Calculated properties

With r²SCAN+rVV10, we obtain for MoCl5 adsorbed on a full inhibitor layer of bis(dimethylamino)dimethylsilane (bound by SiMe2(NMe2)2 → SiC4H12N* + C2H6N*; 1.3 per nm²) on bare W(110) surface (A = 1.48 nm² per cell) (remark: the adsorbed precursor is ionized, so this holds only at about one per cell) a nearest-neighbour distance from the molecule's Cl to inhibitor H of 2.54 Å, an elevation of the precursor's Mo above the highest non-hydrogen atom of the undisturbed layer of 2.5 Å and a total Bader charge of the adsorbed molecule of -0.88 e.

With r²SCAN, we obtain for the 13 O atoms (those within 4 Å of the defect) at an O vacancy holding one H (charge +1; as H on metal; the missing O was bonded to 2 In and 1 Zn; nearest metals In at 2.0 Å, In at 2.1 Å, Zn at 2.2 Å, Zn at 3.1 Å and Ga at 3.2 Å) in amorphous InGaZnO4 with a low mass density of 5.24 g cm⁻³ (remark: not checked against measurements; a learned potential made the glass; without the cell's charged background, about 0.2 eV higher per unit of positive charge) a mean initial-state ΔE_B(O 1s) relative to the same atoms with no defect of 0.14 eV.

With ωB97M-V/SMD//B3LYP-D4, we obtain for the aqueous cleavage of the Zn-O bond of Zn(OH)(H2O)2-OZn(OH)(H2O)2 (a cluster model of an oxide of In, Ga, Zn or Sn, such as IGZO or ITO) by two HF (with 3 extra waters treated explicitly, 1 mol L⁻¹ preassembled etchant, metal first coordinates the incoming group) (remark: this method missed its lab check; includes the metal's uptake of water; the metal may hold too few waters; forms with a further bridge, which can be much lower, were left out) a relative Gibbs energy of the post-reaction complex (25 °C, separated reactants as zero) of -59.2 kJ mol⁻¹.

With rev-vdW-DF2, we obtain for the reaction Ru(EtCp)(dmpd)* + O* → Ru(CH3C(CH2)CC(CH2)CH3)(EtCp)* + OH* on Ru(10-11) (dmpd: 2,4-dimethylpentadienyl) (remark: this method puts whole depositions too far uphill) a ΔE_r (each adsorbed species calculated separately) of -2.50 eV.

With r²SCAN on HSE06 geometries, we obtain for a Mn substitutional on Hf (Mn_Hf) in baddeleyite-type HfO2 (charge -1, spin 2, about C1 symmetry, nucleus: O with 2 Hf at 1.99 to 2.06 Å and 1 Mn at 2.15 Å, 2.15 Å from the atom with the most spin) a ¹⁷O C_Q of -1.07 MHz and a local spin population from Voronoi analysis of 0.071 electrons.

With HSE06+rVV10 on r²SCAN+rVV10 geometries, we obtain for lone iridium adatom on suspended monolayer 1H-MoTe2 with one oxygen dopant replacing an Te atom of the upper face (remark: not checked against measurements; may not be converged; a trap on the path costs more to leave; from below, a trap on the path costs more to leave) an E_a for penetration of the sheet from above, from the landing site of 0.37 eV and an activation energy for passing through the sheet from below, starting from the landing site of 0.17 eV.

With PBE0-D3(BJ), we obtain for gaseous CH3N(CH3)CH2C(CH3)O a d_min(C-H) of 1.090 Å, a longest bonded C-H distance of 1.10 Å, a d_min(C-C) of 1.500 Å, an upper end of the C-C bond length range of 1.52 Å, a C-O interatomic distance of 1.21 Å and a d_min(C-N) of 1.440 Å.

With rev-vdW-DF2 on r²SCAN+rVV10 geometries, we obtain for the reaction Si-O + H2 → Si-H + H-O of one molecule with one Si-O bond in amorphous SiO2 (at one 1.62 Å bond picked for a low transition state, with the attacked Si bonded to 4 O, and the leaving O to 2 Si at an angle of 132° to the bond) (remark: not checked against measurements; a learned potential made the glass) a ΔE(free molecule + empty glass → pre-reaction complex) of -0.09 eV.

With rev-vdW-DF2//r²SCAN+rVV10, we obtain for H2S* on bixbyite Y2O3(111) fluorinated to 9.3 F per nm² (non-dissociative adsorption, θ = 0.52 nm⁻²) (remark: not checked against measurements; one of several forms of this termination; at best metastable, as a reacted form is lower in r2SCAN+rVV10) an E_slab+ads − E_slab − E_ads,free of -0.46 eV.

With r²SCAN, we obtain for D022-Ga3Ti (remark: not checked against measurements) a G/A (ballistic) across (001) of 0.495 ×10¹⁵ S/m², a G/A (ballistic) across (100) of 0.547 ×10¹⁵ S/m², a G/A (ballistic) across (110) of 0.499 ×10¹⁵ S/m², a G/A (ballistic) across (101) of 0.548 ×10¹⁵ S/m², a G/A (ballistic) across (111) of 0.504 ×10¹⁵ S/m² and a ballistic conductance per area, mean over all planes of 0.524 ×10¹⁵ S/m².

Calculations on the elementary step *Al(N(CH3)2)2Br → *Al(N(CH3)2)Br + *N(CH3)2 over the Al-terminated Al3Ti (110) facet with r²SCAN+rVV10//rev-vdW-DF2 (remark: the same calculation in rev-vdW-DF2 missed its lab check) yield an E_a from the adsorbed reactant of 0.91 eV and a transition-state energy relative to the gas-phase reactant of -2.12 eV.

Calculations on a C substitutional on O (C_O) in bixbyite In2O3 (q = +4) with r²SCAN (remark: such values missed their lab check; metastable, as the same atoms form a lower defect) yield an initial-state ΔE_B(O 1s), defective minus perfect crystal, for a single atom 3.2 Å from the defect centre (lower signed value of 2 site types there) of 1.57 eV, an initial-state O 1s core-level binding energy shift relative to the pristine crystal for an atom 3.2 Å from the defect center (higher value of 2 inequivalent site types at that distance) of 1.78 eV and an O 1s binding energy shift relative to defect-free bulk in the initial-state approximation (single atom 3.4 Å from the defect centre) of 1.67 eV.

Calculations on the reaction O-H* + Ru(tmm)(CO)3 → O-Ru(CO)3(tmm·H)* (Ru(tmm)(CO)3 = tricarbonyl(trimethylenemethane)ruthenium) at a full inhibitor layer of acetylacetone (enol) (bound by Hacac + OH* → C5H7O2* + H2O; 2.8 per nm²), less one molecule per cell, on native oxide of Co metal (wurtzite CoO(0001) model, 5.7 bridging OH groups per nm²) (A = 1.40 nm² per cell) with rev-vdW-DF2//r²SCAN+rVV10 (remark: not checked against measurements; from a constrained structure, not a true saddle; the true top may be higher; this method nearly closes the oxide's gap) yield a transition-state energy relative to the separated reactants of 1.19 eV, an energy barrier with respect to the adsorbed state of 1.67 eV and a TS energy on the inhibited surface relative to that on the uninhibited surface, each at its best site of 0.75 eV.

With transition-state theory on r²SCAN+rVV10, we obtain for bis(cyclopentadienyl)ruthenium adsorbed on a full inhibitor layer of aniline (bound by aniline → C6H6N* + ½ H2; 5.4 per nm²) on bare Cu(111) surface (in-plane cell area 1.48 nm², pressure of the gas 10 Pa) (remark: not checked against measurements; with estimated vibrations) a log10 of the fractional coverage of physisorbed or chemisorbed intact molecules in equilibrium with the gas at 250 °C, not counting reactions of -8.8.

Calculations on the dissociation of adsorbed CCCHCC into adsorbed CCCCC and H on the Al/Co-terminated CoAl(110) surface with optB88-vdW//rev-vdW-DF2 (remark: not checked against measurements) yield a ΔE_r (each adsorbed species calculated separately) of 0.66 eV.

With a collision-limit estimate on ωB97M(2)//PBE0-D3(BJ), we obtain for the gas-phase reaction InH2(CF3) → InH(CF3) + H (remark: not checked against measurements) an upper bound on log10(k∞/s⁻¹) at 200 °C of -16.5, an upper bound on log10(k∞/s⁻¹) at 300 °C of -10.8 and an upper bound on log10(k∞/s⁻¹) at 400 °C of -6.7.

With rev-vdW-DF2//r²SCAN+rVV10, we obtain for the etch step (*Si)Si(OH)3 + OH(g) → *Si• + Si(OH)4(g) (OH• breaking the last Si-Si back bond; once the site has reacted with 2 H2O) on Si(100)-(2×1) surface with every surface dimer terminated by one H per atom (surface area of 1.18 nm² per cell) (remark: not checked against measurements) an energy of the separated products relative to the separated reactants of -3.15 eV.

With r²SCAN, we obtain for an O atom (neighbours Ga at 1.85 Å (which has 3 O), In at 2.16 Å (4 O), In at 2.22 Å (5 O); 3.43 Å from the defect) at an O vacancy (charge +1; the missing O was bonded to 2 Ga and 1 Zn; nearest metals Zn at 1.8 Å, Ga at 1.8 Å, Ga at 2.9 Å, Ga at 3.2 Å and Ga at 3.2 Å) in amorphous In-Ga-Zn oxide (In:Ga:Zn = 1:2:1) (remark: not checked against measurements; a learned potential made the glass; this form is never the stable one in HSE06) a ¹⁷O Fermi contact term of -32.9 MHz, a principal ¹⁷O HFCC (smallest in magnitude) of -21.6 MHz, an intermediate-magnitude principal value of the ¹⁷O hyperfine tensor of -21.8 MHz and a principal ¹⁷O hyperfine coupling constant of largest magnitude of -55.2 MHz.

With HSE06 ΔSCF, we obtain for an O atom (bonded to 1 Si at 1.64 Å and 2 Hf at 2.23 to 2.28 Å; 0.7 Å into the amorphous HfO2 from the SiO2/HfO2 interface nearest the channel's lower face) in a stack of HfO2/SiO2 on Si(001) (model 2) (remark: atoms' shifts narrowly missed their lab check; one small model of the interface; includes this model's interface dipole) a ΔBE(O 1s) vs. the interior mean of the a-SiO2 on the channel's top surface of -1.36 eV.

With r²SCAN-D4//ωB97X-D3(BJ), we obtain for the process HfO(g) + e⁻ → Hf(g) + O⁺(g) + 2e⁻ (remark: not checked against measurements; includes a large, rough spin-orbit shift; an atom's spin-orbit lowering may be too small) a thermochemical threshold at 0 K of 21.92 eV.

Calculations on the aqueous cleavage of the B-O bond of [B(OH)2F-OSiH3]⁻ (a cluster model of borosilicate glass) by acid hydrolysis with H3O⁺ (with 3 extra water molecules treated explicitly, 1 mol L⁻¹ etchant, via a dissociative pathway) with ωB97M-V/SMD//B3LYP-D4 (remark: this method missed its lab check) yield an in vacuo electronic energy contribution to the free energy of activation at 25 °C of 36.0 kJ mol⁻¹, a solvation contribution to the Gibbs free energy of activation (implicit solvent, 25 °C) of -1.0 kJ mol⁻¹, a zero-point energy contribution to the Gibbs free energy of activation at 25 °C of -3.6 kJ mol⁻¹, a thermal enthalpy contribution to the Gibbs free energy of activation at 25 °C of 0.0 kJ mol⁻¹ and an activation entropy term −TΔS‡ at 25 °C of 1.1 kJ mol⁻¹.

Calculations on gaseous HfMe(NMe2) (name: (dimethylamido)(methyl)hafnium) with ωB97M-V//ωB97X-D3(BJ) (remark: more diffuse functions might bind the anion more) yield a hafnium 5d content of the orbital containing the added electron in the relaxed negative ion of 91 %, a proportion of the added electron's orbital lying outside the occupied shells of the free atoms at the optimized anion geometry of 7 % and an rms radius of the anion orbital holding the extra electron after geometry relaxation of 1.8 Å.

Calculations on a freestanding 0.72-nm-thick (110)-oriented thin film of cubic ScAl3 [Pm-3m] (5 atomic layers, Al-terminated on both sides, ordered N adlayer of 4.2 atoms/nm² on the top surface) with RPBE on rescaled r²SCAN geometries (remark: not checked against measurements) yield an adsorption energy per N atom relative to ½ N2 (negative = bound, no ZPE) of -1.04 eV.

Calculations on diffusion of interstitial Mo in trigonal Nb2N [P-31m] with HSE06 on r²SCAN geometries (remark: not checked against measurements; a lower, disordered structure isn't counted; a hybrid on so coarse a k-mesh is unreliable in a metal) yield an activation energy for migration within the (001) plane of 1.26 eV.